Sr3ReH7 in P63/mmc, +1.5% uniaxial strain along [0001] | MACE-MPA-0 (machine-learned potential) | volume: 15.5 Å³/atom
Ti2SrBaO6 in P4/mmm | DFT-PBE (remark: doubtful: it includes the strain energy of another functional's geometry) | formation energy: -3.34 eV/atom